Calculated properties

compound	space group	method	cell length a [Å]
FeCrVSi	F-43m	PBEsol	5.631